{"formula": "HfZrN2", "sg": "Pmmn, #59", "case": "(100) facet, thickness t = 9.4 Å", "xc": "PBE", "density of states within about 0.2 eV of the Fermi level [states/eV per atom]": 0.518}
{"formula": "MgGeO3", "sg": "C2/m, #12", "experimental value": "MgGeO3 (phase not stated): formation enthalpy = -1208.3 kJ/mol, or -2.5046 eV/atom (298 K)", "xc": "PBE", "remark": "doubtful: it includes the strain energy of another functional's geometry", "formation energy [eV per atom]": -2.11}